1. MgCo2(PO4)2 (C2/c): r²SCAN+U other spins edge below the valence band top 0.25 eV, other spins edge above the conduction band bottom 1.02 eV